Calculated properties

Compound; Symmetry; Case; Functional; Remark; Result
the aqueous cleavage of the Si-O bond of SiF3-OSiH3 (a cluster model of SiO2) by acid hydrolysis with H3O⁺; -; 6 further explicit waters, etchant at 1 mol/L, associative path; B3LYP-D4/C-PCM; "this method missed its lab check; rough, as its top isn't a saddle; probably too high, as the hydronium must stay beside the bond"; Gibbs energy rise at 25 °C (between the two points that set ωB97M-V's barrier) 42.6 kJ/mol
the reaction CH3CC* → CH2CC* + H* on Al/Cu-terminated θ-CuAl2(101); -; -; rev-vdW-DF2; this method missed its lab check; activation barrier from the adsorbed reactant 1.17 eV
Al2MgO4 spinel; Fd-3m; Zr dopant on an Al site (ZrAl); G0W0@r²SCAN + r²SCAN relaxation energies; "less sure for a partly filled d or f shell; the host's gap may be too narrow; not converged with the cell's size; not checked against measurements"; transition level above valence band (+1/0) 6.55 eV
perovskite BaZrO3 with 1 Bi for Ba and 1 Na for Ba in 8 formula units; -; lowest arrangement found, stress-free, space group Pm, pseudocubic axes a ≤ b ≤ c; r²SCAN+rVV10; "not checked against measurements; includes local shifts around the defects"; "mean polar displacement of Zr along a 0.000 Å; mean polar displacement of Zr along b 0.046 Å; mean polar displacement of Zr along c 0.054 Å; ionic polarization from formal charges 14.8 μC/cm²"
splitting of surface-bound HCOOH into surface-bound COOH and H on the iridium (111) surface already carrying 1.9 ethylcyclopentadienyl ligands per square nanometer; -; simulation cell of 1.61 nm² in the surface plane; r²SCAN+rVV10//rev-vdW-DF2; the same calculation in rev-vdW-DF2 missed its lab check on clean surfaces' barriers; "activation barrier from the adsorbed reactant 0.42 eV; reverse activation barrier from the separately adsorbed products 1.30 eV"
ligand exchange between Ir(CH2CHCH2)(CO)3 and SiH3N(CH3)2 to give Ir(N(CH3)2)(CO)3 and SiH3CH2CHCH2 in the gas phase; -; -; ωB97X-D3(BJ); -; "Ir-C distance (reacting bond in the first reactant) 2.13 Å; Ir-C Mayer bond order (reacting bond in the first reactant) 1.79; Hirshfeld charge on the Ir in the first reactant 0.07 e; Si-N distance (reacting bond in the second reactant) 1.72 Å; Si-N Mayer bond order (reacting bond in the second reactant) 1.11; Hirshfeld charge on the Si in the second reactant 0.34 e"
amorphous In-Ga oxide (In:Ga = 3:1); -; "O atom (bonded to 4 In; to 3 In without the defect; 3.30 Å from the defect) at an O vacancy (charge +2; the missing O was bonded to 2 In and 1 Ga; nearest metals Ga at 2.0 Å, In at 2.5 Å, In at 3.0 Å, In at 3.2 Å and Ga at 3.4 Å)"; r2SCAN meta-GGA; "not checked against measurements; a learned potential made the glass; includes a lasting rearrangement of the glass; without the cell's charged background, about 0.2 eV higher per unit of positive charge; with the core hole its sign may differ"; "initial-state O 1s binding-energy shift (relative to its element's mean in the defect-free film) -0.50 eV; initial-state O 1s binding-energy shift (relative to the same atom without the defect) 0.06 eV"
clean Rh(111) surface; -; intact adsorbed HI, adsorbed at an areal density of 1.01/nm²; r²SCAN on r²SCAN+rVV10 geometries; at best metastable, as a reacted form is lower; work function with the adsorbate 4.47 eV
shorted BaTiO3-based FeCAP (P4mm phase, (001) orientation) with Pt(001) electrodes; -; 17 cation planes thick, ending in TiO2, fcc Pt strained to fit the film, abrupt single-domain model, with Nb in place of all the outermost cations at its top interface, polarized toward the top interface, reached by spontaneous reversal from the opposite polarity; TASK on r²SCAN+rVV10 geometries; the same calculation in HSE06 missed its lab check; "electron barrier (interface that the polarization points away from) 0.58 eV; electron barrier (interface that the polarization points toward) 0.87 eV; hole barrier (interface that the polarization points away from) 2.05 eV; hole barrier (interface that the polarization points toward) 1.75 eV"
free-standing (001) slab of tetragonal (P42/nmc) Hf0.5Zr0.5O2 with 6 cation layers; -; (hkl) in the 3.6 × 3.6 × 5.2 Å cell setting, Hf/Zr ordered in alternate planes, in-plane ε_xx = ε_yy = -1.5%, no adsorbates; PBEsol on r²SCAN+rVV10 geometries; "not checked against measurements; it may have no barrier to the lower form; only metastable"; "surface energy (mean of both faces, relative to the equally strained crystal) 1.4 J/m2; energy relative to the bulk monoclinic (P21/c) phase without strain 483.0 meV per cation; magnitude of the difference between its faces' vacuum levels 0.00 eV"
tetragonal SrTiO3(001), SrO-ended, hydroxylated and restructured, bearing OH bridged between two Sr as well as lattice OH, with 1.7 HF nm⁻² adsorbed; -; lateral cell area of 1.21 nm²; HSE06//r²SCAN+rVV10; -; "highest occupied level of the slab's upper half (relative to vacuum) -6.32 eV; lowest unoccupied level of the slab's upper half (relative to vacuum) -2.58 eV"
Al(CH3)2–Cl bond-breaking step Al(CH3)2Cl* → Al(CH3)2* + Cl* on Al-terminated RuAl(100) with 6.5 CH3 nm⁻² preadsorbed; -; simulation cell of 1.07 nm² in the surface plane; harmonic transition-state theory on r²SCAN+rVV10//rev-vdW-DF2; "the same calculation in rev-vdW-DF2 missed its lab check on clean surfaces' barriers; the saddle has no imaginary mode on a rigid slab; the layer rearranges into a higher form than its reference, and a lower one may exist; may be too fast, as any rise to the separated fragments isn't counted"; log10 of the reaction probability per collision from the gas (300 °C, if the layer doesn't block it) -11.4
Si2Cl6* dissociation to SiCl2SiCl3* and Cl* on C6H6-precovered (1.7 nm⁻²), Si-terminated C54-TiSi2(111); -; simulation cell of 1.82 nm² in the surface plane; RPBE//rev-vdW-DF2; the reactant is unbound in this method, so this means little; activation barrier from the adsorbed reactant 0.80 eV
TaB2; P6/mmm; interstitial O, most stable site, O next to 2 B, O taken from H2O with release of H2; RPBE on rescaled r²SCAN geometries; "not checked against measurements; the real crystal is probably full of vacancies, unlike this ideal one"; "solution energy (without zero-point energy) 4.25 eV; solution energy (with zero-point energy from r2SCAN) 4.09 eV"
unpassivated CuO(111) surface; -; reaction CuCl2(PMe3)* + PMe3(g) → CuCl2(PMe3)2* at a top Cu atom (originally bonded to 3 O), lateral cell area of 1.39 nm²; r²SCAN+rVV10; "not checked against measurements; a state is an ion pair, not a neutral adsorbed molecule; a state may be metastable; an electron also moves, which the equation doesn't show; r2SCAN+rVV10 distorts this crystal's cell"; reaction energy of the ligand's uptake -0.84 eV
otherwise bare InP(111)A-(2 × 2) surface; -; "reaction H2(g) + CH3* → H* + CH4(g) (exchange with a surface group; the molecule's H atom bonds to the surface group's C atom, and the rest of the molecule stays on the surface) at a surface In atom, P-H at a neighbouring site, 1.80 nm² periodic surface cell"; rev-vdW-DF2//r²SCAN+rVV10; not checked against measurements; "activation barrier (from the adsorbed state) 1.25 eV; transition-state energy (relative to the separated reactants) 1.21 eV; reverse barrier (from the adsorbed products) 1.71 eV; overall barrier (largest rise from any state to a later one, desorption included) 1.25 eV"
reaction intermediate of IrCl3 + SiH2Cl2 → IrHCl2 + SiHCl3 (ligand exchange, gas phase); -; triplet, whose only reacting bonds are the old Ir-Cl and the new Ir-H; r²SCAN-D4//ωB97X-D3(BJ); "not checked against measurements; strong spin-orbit coupling is left out"; enthalpy at 298 K relative to the separated reactants -128.2 kJ/mol
ZnInGaO4; R3m; Ca on Ga's site; HSE06 hybrid DFT; -; "distance from the Ca atom to its nearest neighbour, O (charge +1) 2.15 Å; displacement of the Ca atom from the lattice site (charge +1) 0.22 Å"
As vacancy near the interface of pseudomorphic In0.5Al0.5As on In0.5Ga0.5As(001); -; 8.1 Å into the In0.5Al0.5As from interface 2, at a site bonded to 2 Al + 2 In, Fermi level at the VBM of In0.5Ga0.5As, against grey As; r2SCAN meta-GGA; "one site in one model; not checked against measurements"; "formation energy (charge +1) 2.80 eV; formation energy (charge 0) 3.38 eV; formation energy (charge -1) 3.86 eV"
fluorinated monoclinic HfO2(-111), with 18.3 F per nm²; -; "O atom (bonded to C; one of 5 alike) of intact adsorbed W(CO)6, coverage 0.76 per nm²"; HSE06 ΔSCF on r²SCAN+rVV10 geometries; "its lab check passed, but had no case like this; the surface is metastable, as it has a lower form; a bond of the surface opens"; "core-level O 1s binding energy (from the vacuum level of the adsorbate-free surface, calibrated to one measured line) 539.63 eV; core-level O 1s binding-energy shift (relative to the substrate's own line) 1.68 eV"
step MoF6* + B* → MoF5* + BF* on Mo(110) with a preadsorbed B coverage of 23.2 nm⁻²; -; simulation cell of 1.12 nm² in the surface plane; harmonic transition-state theory on optB88-vdW//rev-vdW-DF2; "the same calculation in rev-vdW-DF2 missed its lab check on clean surfaces' barriers; the path's real top is probably higher; only an estimate, as no saddle converged"; "log10 of the forward rate constant in s⁻¹ (200 °C, per site at unit coverages) 10.7; log10 of the forward rate constant in s⁻¹ (300 °C, per site at unit coverages) 11.3; log10 of the forward rate constant in s⁻¹ (400 °C, per site at unit coverages) 11.6"
Al4Sb3As; P-43m; interstitial Na, an ordered alloy, with the pure elements as reservoirs; HSE06 hybrid DFT; "a lower state may be missing; not checked against measurements"; "formation energy with Fermi level in mid gap 0.10 eV; most stable charge with Fermi level in mid gap 1 e; formation energy with Fermi level at valence band top (charge +1) -0.61 eV"
a-In–Ga–Zn–O with cation ratio In:Ga:Zn = 10:1:1; -; O atom (bonded to 3 In at 2.04 to 2.15 Å), pristine, quenched model 7; LAK on r²SCAN geometries; "such values missed their lab check; a learned potential made the glass"; quadrupole coupling C_Q of ¹⁷O 4.97 MHz
Ru; P63/mmc; tensile loading in the [2-1-13] direction, uniaxial stress state; r2SCAN meta-GGA; "not checked against measurements; approximate; only a few wavevectors were tested"; "true stress at the first instability (by a soft phonon) 22.4 GPa; engineering tensile strain at the first instability 5.2 %"
monoclinic Ga2O3; -; Co dopant on a Ga site (CoGa), 6-fold O-coordinated Ga site, mean distance 2.00 Å, total magnetic moment 1 μB for q = +1 and 0 μB for q = 0; DD-r²SCAN; "the spin is unsure; a lower electronic state was found; such values missed their lab check"; "relaxation energy (charge +1, from the geometry of charge 0) 0.69 eV; Huang Rhys factor (charge +1, from the geometry of charge 0) 11; effective phonon energy (charge +1, along the +1/0 configuration coordinate) 52 meV; relaxation energy (charge 0, from the geometry of charge +1) 0.73 eV; Huang Rhys factor (charge 0, from the geometry of charge +1) 12; effective phonon energy (charge 0, along the +1/0 configuration coordinate) 54 meV"
Si2H6* → SiH3SiH2* + H* step on Si-terminated CoSi2(111) at a 1,4-diisopropyl-1,4-diazabutadiene (iPr-dad) precoverage of 0.7 nm⁻²; -; 1.49 nm² cell, iPr-dad: 1,4-diisopropyl-1,4-diazabutadiene; harmonic transition-state theory on optB88-vdW//rev-vdW-DF2; the same calculation in rev-vdW-DF2 missed its lab check on clean surfaces' barriers; "log10 of the forward rate constant in s⁻¹ (200 °C) 6.4; log10 of the forward rate constant in s⁻¹ (300 °C) 7.4; log10 of the forward rate constant in s⁻¹ (400 °C) 8.1; log10 of the backward rate constant in s⁻¹ (300 °C, per site at unit coverages) 0.7; log10 of the reaction probability per collision from the gas (300 °C, if the layer doesn't block it) -3.0"
GaSb; F-43m; in shear on (001) along [110], other stresses relaxed; r2SCAN meta-GGA; -; "volume change (at 1.4% shear strain) 0.0 %; volume change (at 3.5% shear strain) 0.0 %; volume change (at 7% shear strain) 0.1 %; volume change (at 10.5% shear strain) 0.2 %; volume change (at 14% shear strain) 0.4 %; volume change (at 17.5% shear strain) 0.5 %"
CHCHCHCHCHC* dissociation to CHCCHCHCHC* + H* at the (111) surface of platinum; -; -; harmonic transition-state theory on rev-vdW-DF2; this method missed its lab check on barriers; "log10 of the forward rate constant in s⁻¹ (200 °C) 5.7; log10 of the forward rate constant in s⁻¹ (300 °C) 7.2; log10 of the forward rate constant in s⁻¹ (400 °C) 8.3; log10 of the backward rate constant in s⁻¹ (300 °C, per site at unit coverages) 4.1"
SiTi; Pnma; Rh dopant on a Si site (RhSi), chemical potentials bounded by the elemental phases or spontaneous vacancy formation, competing compounds not considered; RPBE on r²SCAN geometries; not checked against measurements; "solution energy (Ti-rich, Rh from bulk Rh) -0.64 eV; solution energy (Si-rich, Rh from bulk Rh) 0.84 eV"
a-GaZnO (Ga:Zn = 1:1); -; "Zn atom (bonded to 4 O; 3.99 Å from the defect) at an O vacancy (charge +2; the missing O was bonded to 2 Ga and 1 Zn; nearest metals Ga at 1.9 Å, Zn at 2.0 Å, Ga at 2.7 Å, Ga at 3.3 Å and Zn at 3.4 Å)"; HSE06 on r²SCAN geometries; "such values missed their lab check; a learned potential made the glass"; quadrupole coupling C_Q of ⁶⁷Zn -27.5 MHz
H_i in a-In-Ge-O (In:Ge = 5:1); -; 155-atom model no. 2; r2SCAN meta-GGA; "a learned potential made the glass; the activation energy is too high, to judge by measurements on In-Ga-Zn oxides; corrected for the glass's own relaxation"; long-range migration barrier from the deepest site (charge +1) 1.42 eV
Si3≡C• dangling bond near the SiO2/4H-SiC(1-100) interface; -; 1.2 Å into the 4H-SiC from interface 2, total charge 0, reaction: C• + H2 → C-H + H; LC-ωPBE + transition-state theory with a kT/h prefactor; "one path at one site in one model; the same calculation in HSE06 missed its lab check"; "log10 of the zero-point-corrected forward rate per second (at 125 °C) 2.6; log10 of the zero-point-corrected forward rate per second (at 400 °C) 7.1; log10 of the zero-point-corrected reverse rate per second (at 125 °C) 3.0; log10 of the zero-point-corrected reverse rate per second (at 400 °C) 7.3"